| compound | system | method | remark | peak cross-section of the O K-edge absorption (1st of 4 peaks) [Mb] | peak cross-section of the O K-edge absorption (2nd of 4 peaks) [Mb] | peak cross-section of the O K-edge absorption (3rd of 4 peaks) [Mb] | peak cross-section of the O K-edge absorption (4th of 4 peaks) [Mb] |
|---|---|---|---|---|---|---|---|
| reduced-density amorphous InGaZnO4 (ρ = 5.53 g cm⁻³) | O atom (neighbours In at 2.03 Å (which has 6 O), In at 2.04 Å (5 O), In at 2.19 Å (5 O)), quenched sample no. 4, free of defects, convolved with a 1 eV broadening function, energies calibrated on the observed peak of ZnO | r2SCAN with a full core hole | not checked against measurements; a learned potential made the glass | 0.69 | 0.74 | 0.77 | 0.31 |